According to PBEsol, Sr$_2$ZnO$_3$ in Immm, no. 71 has a v$_t$ (polycrystal) of 3.044 km/s and a Debye temperature (elastic) of 412.9 K.